Computed values

crystal	case	functional	remark	initial-state O 1s binding-energy shift (relative to its element's mean in the defect-free film) [eV]	initial-state O 1s binding-energy shift (relative to the same atom without the defect) [eV]
melt-quenched amorphous InGaZnO₄ (quench rate 3 K/ps)	O atom (bonded to 1 In and 3 Zn; 3.48 Å from the defect) at interstitial H (charge +1; as a hydroxyl; nearest metals Zn at 2.4 Å, In at 2.7 Å, Zn at 2.9 Å, Ga at 3.0 Å and Zn at 3.0 Å)	r²SCAN	not checked against measurements; a learned potential made the glass; includes a lasting rearrangement of the glass; without the cell's charged background, about 0.2 eV higher per unit of positive charge; with the core hole its sign may differ	-0.03	0.08